{"formula": "diamond-cubic Ge", "sg": "Fd-3m", "case": "S on Ge's site next to interstitial H, at the measured lattice, charge +1, C3v symmetry", "xc": "PBEsol", "remark": "the cell may be too small", "defect bond length d_H-Ge from a single-k-point calculation in the 64-site supercell [Å]": 1.544, "defect bond length d_S-H from a single-k-point calculation in the 64-site supercell [Å]": 2.138}